Simulation summary

Formula, Space group, Functional, Net magnetic moment [μB per atom]
trigonal Nb₂ScCN₂, "P3̄m1, trigonal", r²SCAN, 0.00
TiHg2, P6/mmm, r2SCAN+rVV10, 0.00
monoclinic Cu₄Lu₂O₅, "P2₁/m, monoclinic", r²SCAN, 0.00
NaCaGa3P4, Pmm2, r²SCAN, 0.00
rhombohedral VTiC₂, "R3̄m, rhombohedral", PBEsol, 0.00
HfZr2TiO8, P-1, r²SCAN, 0.00
orthorhombic AuSi₂, "Pbca, orthorhombic", rev-vdW-DF2, 0.00
GaAlGeSiAs2, P63mc, r2SCAN+rVV10, 0.00
tetragonal Sc₅GeTe₄, "I4/m, tetragonal", r²SCAN, 0.00
monoclinic Sn₇Ti₆O₂₆, "C2/c, monoclinic", r²SCAN, 0.00
orthorhombic Ti₄BiAgBa₂O₁₂, "Amm2, orthorhombic", r²SCAN, 0.00
CsTa6S8, P-6, PBEsol, 0.00